Simulation summary

According to HISS, interstitial O near the Al₂O₃/Ga-terminated GaAs(001) interface (0.5 Å into the GaAs from interface 2, the lower cation-terminated (001) face of GaAs against Al2O3, bonded to 1 As + 1 Ga at charge 0, bonded to 1 Al + 2 Ga at charge -2, Fermi level at the VBM of GaAs, against O2 molecules) (remark: one site in one model; not checked against measurements) has a formation energy (charge 0) of -1.50 eV.

At the HISS level, a near-interface oxygen interstitial in SiO₂/4H-SiC(112̄0) (0.4 Å into the amorphous SiO2 from interface 2, bonded to 1 C + 2 Si at charge 0, bonded to 2 Si at charge -2, Fermi level at the VBM of 4H-SiC, against O2 molecules) (remark: one site in one model; its rebonding leaves an atom further out short of a bond; not checked against measurements) shows a formation energy (charge -2) of 5.09 eV.

According to optB88-vdW//rev-vdW-DF2, CH3CC adsorbed on Al/Rh-terminated RhAl(110) precovered with 4.9 AlCl per nm² (1.01 nm² cell) (remark: the same calculation in rev-vdW-DF2 missed its lab check on clean surfaces) has a formation energy (against CH4(g) and H2(g)) of 3.94 eV and a change in adsorption energy from the clean surface (positive if weaker) of 0.47 eV.

According to optB88-vdW//rev-vdW-DF2, EtCp adsorbed on Ni/Si-terminated NiSi(111) precovered with 1.9 (EtCp) per nm² (1.54 nm² of surface per periodic cell) (remark: the same calculation in rev-vdW-DF2 missed its lab check on clean surfaces) has a formation energy (against CH4(g) and H2(g)) of 5.21 eV.

According to HSE06+D3(BJ), an O vacancy near the interface of amorphous Al2O3 on SnO(001) (7.6 Å into the SnO from interface 2, at a site bonded to 4 Sn, Fermi level at the VBM of SnO, against O2 molecules) (remark: one site in one model; not checked against measurements) has a formation energy (charge +1) of 4.16 eV and a formation energy (charge 0) of 4.09 eV.

According to RPBE//rev-vdW-DF2, Al(CH₃)₂/F-covered γ-TiAl(110) (Al-terminated, 17.5 F/nm²) (1.37 nm² of surface per periodic cell) (remark: the same calculation in rev-vdW-DF2 missed its lab check on clean surfaces; the surface itself rearranges; the layer has a lower arrangement that the search missed; the search may have missed a lower arrangement of the layer; may include a further rebuilding of the surface) has a formation energy (against Al(s), CH4(g) and H2(g)) of 0.31 eV.

At the DFT-r2SCAN level, As on Si's site near the interface of SiO2 on Si0.75Ge0.25(001) strained to Si (1.2 Å into the amorphous SiO2 from interface 1, at a site bonded to 4 O, Fermi level at the VBM of Si0.75Ge0.25, against grey As and Si) (remark: one site in one model; includes a wider rearrangement of the stack; not checked against measurements) shows a formation energy (charge +1) of 5.42 eV and a formation energy (charge 0) of 5.48 eV.

At the DFT-HSE06 level, In_Al point defect close to the interface of amorphous Al₂O₃ on amorphous In₃GaZn₂O₈ (2.3 Å into the amorphous Al2O3 from interface 1, at a site bonded to 4 O, Fermi level at the VBM of amorphous In3GaZn2O8, against tetragonal In and fcc Al) (remark: one site in one model; a hybrid's energy for a metal is a doubtful reference; not checked against measurements) shows a formation energy (charge 0) of 4.52 eV.

According to DFT-HSE06, O_i defect in amorphous In-Zn oxide, cation ratio In:Zn = 2:1 (at a site where it rests at charge 0 as a peroxide ion, with O bonded to In at 2.16 Å, In at 2.36 Å, In at 2.43 Å, In at 2.57 Å, and O bonded to In at 2.20 Å, In at 2.31 Å, Fermi level at the conduction band minimum, against ½O2) (remark: a learned potential made the glass; not checked against measurements, and a related check on crystals missed; one site in one model; includes a lasting rearrangement of the glass) has a formation energy (charge 0) of 0.94 eV.

At the DFT-r2SCAN level, interstitial-type In defect near the boundary of non-crystalline HfO₂ on non-crystalline In₃GaZn₂O₈ (0.7 Å into the amorphous In3GaZn2O8 from interface 1, bonded to 5 O at charge +3, bonded to 1 Hf + 3 O + 1 Zn at charge +1, Fermi level at the VBM of amorphous In3GaZn2O8, against tetragonal In) (remark: one site in one model; not checked against measurements) shows a formation energy (charge +3) of -3.23 eV, a formation energy (charge +2) of -1.36 eV and a formation energy (charge +1) of -0.34 eV.

According to rev-vdW-DF2, adsorbed SiH₃SiH₂ on Si-terminated CoSi₂(111) carrying 5.4 pre-adsorbed Co per nm² (1.12 nm² of surface per periodic cell) (remark: this method missed its lab check on clean surfaces) has a formation energy (against SiH4(g) and H2(g)) of -2.97 eV.

According to DFT-r2SCAN, an interface-adjacent H interstitial in the Al₂O₃/In₀.₅Ga₀.₅As(110) heterostructure (6.0 Å into the amorphous Al2O3 from interface 2, the lower (110) face of In0.5Ga0.5As against Al2O3, bonded to 1 O at charge +1, bonded to 2 Al at charge -1, Fermi level at the VBM of In0.5Ga0.5As, against H2 molecules) (remark: one site in one model; includes a wider rearrangement of the stack; its depth differs with its charge; not checked against measurements) has a formation energy (charge -1) of 0.25 eV.

At the rev-vdW-DF2 level, the Rh(100) surface with adsorbed Rh(cyclo[CCHCHCHCH])(CH₂CHCHCH₂) (remark: this method missed its lab check; an adsorbate's ring lies on the surface, and has nearly left its metal) shows a formation energy (against Rh(s), CH4(g) and H2(g)) of 6.79 eV.

According to rev-vdW-DF2, N(CH₃)₂ adsorbed on Ru/Si-terminated CsCl-type RuSi(110) precovered with 14.4 Si per nm² (0.97 nm² of surface per periodic cell) (remark: this method missed its lab check on clean surfaces; the surface itself rearranges) has a formation energy (against CH4(g), NH3(g) and H2(g)) of 1.05 eV and a change in adsorption energy from the clean surface (positive if weaker) of -0.44 eV.

According to DFT-HSE06, O_i defect in amorphous In-Zn oxide, cation ratio In:Zn = 1:3 (site hosting a peroxide (O–O) dimer at q = 0, O neighbours Zn at 1.98, 2.00 Å, partner O neighbours Zn at 1.99 Å and In at 2.14 Å, n-type limit with E_F at the CBM, O chemical potential from ½O₂) (remark: a learned potential made the glass; not checked against measurements, and a related check on crystals missed; a single hole may be bound too weakly; one site in one model; includes a lasting rearrangement of the glass) has a formation energy (charge -1) of 0.80 eV.

According to DFT-HSE06, interstitial H near Si₃N₄-covered polar faces of Al₀.₂₅Ga₀.₇₅N (0.1 Å into the amorphous Si3N4 from interface 2, the N face, (000-1), of Al0.25Ga0.75N against Si3N4, bonded to 1 N at charge +1, bonded to 1 Si at charge -1, Fermi level at the VBM of Al0.25Ga0.75N, against H2 molecules) (remark: one site in one model; the H stays a proton, with its electrons on the stack's own atoms; not checked against measurements) has a formation energy (charge 0) of 1.54 eV.